DFT results

PET-OMat-S (machine-learned potential) run on CoIrAg in I4mm (remark: without LO-TO splitting) finished: highest phonon wavenumber at q = 0 (without LO–TO splitting) = 239 cm⁻¹
r2SCAN run on intermetallic Sc2HfCu in P4/mmm, ε_[001] = -0.5%, uniaxial (remark: without LO-TO splitting) finished: highest phonon wavenumber at q = 0 (without LO–TO splitting) = 192 cm⁻¹
r2SCAN run on CoPtNi in Imm2 (remark: without LO-TO splitting) finished: highest phonon wavenumber at q = 0 (without LO–TO splitting) = 225 cm⁻¹
PET-OMat-S (machine-learned potential) run on Mg2ZnN2 (magnesium zinc nitride) in I4/mmm (remark: without LO-TO splitting) finished: highest phonon wavenumber at q = 0 (without LO–TO splitting) = 692 cm⁻¹
r2SCAN run on Na6H4IBr in C2/m (remark: without LO-TO splitting) finished: highest phonon wavenumber at q = 0 (without LO–TO splitting) = 780 cm⁻¹
MACE-MPA-0 (machine-learned potential) run on MgHg3O4 in Pmmm (remark: doubtful: it relaxed to a cell whose proportions differ from the given one's by over 8%; without LO-TO splitting) finished: highest phonon wavenumber at q = 0 (without LO–TO splitting) = 530 cm⁻¹
PBEsol run on Sr2Ta2O7 (strontium tantalum oxide) in Cmcm, pressurized to 5 GPa (remark: without LO-TO splitting) finished: highest phonon wavenumber at q = 0 (without LO–TO splitting) = 898 cm⁻¹
HSE06 run on LaTiBiO6 (lanthanum titanium bismuth oxide) in P312, in the LaZrBiO6 lattice (remark: without LO-TO splitting) finished: highest phonon wavenumber at q = 0 (without LO–TO splitting) = 613 cm⁻¹
r2SCAN run on CoPS in Pmn2_1, uniaxial strain ∥ [100]: +2%, transverse dimensions constant (remark: without LO-TO splitting) finished: highest phonon wavenumber at q = 0 (without LO–TO splitting) = 463 cm⁻¹
r2SCAN run on YNiB2 (yttrium nickel boride) in Amm2, pressurized to 4 GPa (remark: without LO-TO splitting) finished: highest phonon wavenumber at q = 0 (without LO–TO splitting) = 1043 cm⁻¹
r2SCAN run on intermetallic LuMo5 in P4/mmm, ε_[100] = -0.5%, uniaxial (remark: without LO-TO splitting) finished: highest phonon wavenumber at q = 0 (without LO–TO splitting) = 265 cm⁻¹
PBEsol run on ZnY2ScC (zinc yttrium scandium carbide) in P4/mmm (remark: without LO-TO splitting) finished: highest phonon wavenumber at q = 0 (without LO–TO splitting) = 454 cm⁻¹
SevenNet-l3i5 (machine-learned potential) run on CaZnPH in R-3m (remark: without LO-TO splitting) finished: highest phonon wavenumber at q = 0 (without LO–TO splitting) = 1199 cm⁻¹
PET-OMAD-S (machine-learned potential) run on intermetallic Au3AgCu2 in P4/mmm (remark: without LO-TO splitting) finished: highest phonon wavenumber at q = 0 (without LO–TO splitting) = 196 cm⁻¹
r2SCAN run on PtRhB2 (platinum rhodium boride) in I-4m2, pressurized to 3 GPa (remark: without LO-TO splitting) finished: highest phonon wavenumber at q = 0 (without LO–TO splitting) = 828 cm⁻¹
PBEsol run on YZrPSe in R3m (remark: without LO-TO splitting) finished: highest phonon wavenumber at q = 0 (without LO–TO splitting) = 364 cm⁻¹